Al2 Mo1 Zn1 [I4/mmm] | r2SCAN | adhesion energy per unit area on MgO(001) from r2SCAN DFT: 0.43 J/m2 | r2SCAN adhesion-to-cohesion ratio on the (001) surface of MgO: 0.08
Cu1 Ge1 P1 Se1 [Pca2_1], partner: MgO(001) | r2SCAN | adhesion energy per unit area on MgO(001) from r2SCAN DFT: 0.13 J/m2
La3CuGe3 [Imm2], partner: MgO(001), face: (0 0 1) | r2SCAN | adhesion energy per unit area on MgO(001) from r2SCAN DFT: 0.31 J/m2